PBE predicts that ScIn3N4 in P-43m has an energy of mixing ΔE_mix (reference states: ScN and InN, both in space group F-43m) of 9.138 meV/atom. PBEsol predicts that tetragonal ordered Sc0.5In0.5N in P-4m2, tetragonal (remark: doubtful: it includes the strain energy of another functional's geometry) has an energy of mixing ΔE_mix (reference states: ScN and InN, both in space group F-43m) of 5.843 meV/atom.